| Compound | Space group | Functional | Calculated minimum direct band gap [eV] |
|---|---|---|---|
| rhombohedral magnesium mercury telluride MgHgTe₂ | R3m, no. 160 | hybrid DFT (HSE06) | 1.03 |